First-principles data

Q: What does PBEsol (partly with r²SCAN force constants) + T-matrix and Boltzmann transport give for Al_C in 4H-SiC (4H polytype, hexagonal C site, charge state +1, 2 unpaired electrons, free-carrier scattering neglected, defect concentration 1×10²⁰ cm⁻³, T = 300 K, RTA) (remark: the same calculation in r2SCAN missed its lab check on dopants that give free carriers; the defect's scattering is probably a little low; leaves out scattering by the defect's spin or reorientation; from a small supercell, whose images affect the defect strongly; sensitive to a small gap between the defect's levels)?
A: The 50% accumulation frequency of the lattice thermal conductivity is 2.3 THz and the MFP below which phonons contribute 50% of the lattice thermal conductivity is 1600 nm.

Q: What does r²SCAN + T-matrix and Boltzmann transport give for N_C in diamond (C) (defects of charge +1 at 1×10²⁰ cm⁻³, 300 K, single-mode relaxation time approximation, no scattering by free electrons or holes) (remark: this method missed its lab check on dopants that give free carriers)?
A: The 50% accumulation frequency of the lattice thermal conductivity is 12 THz and the MFP below which phonons contribute 50% of the lattice thermal conductivity is 620 nm.